{"formula": "free-standing TiO₂ in the rutile structure (P42/mnm, (101) slab, thickness = 6 cation layers)", "case": "bare", "xc": "r2SCAN+rVV10", "remark": "not checked against measurements", "in-plane surface stress τ in the direction of the 4.58 Å cell vector (positive in tension) [N/m]": 0.29, "surface stress τ transverse to the 4.58 Å unit-cell edge (τ > 0 tensile) [N/m]": 0.20, "absolute value of the shear surface stress τ_xy with x parallel to the 4.58 Å lattice vector [N/m]": 0.04}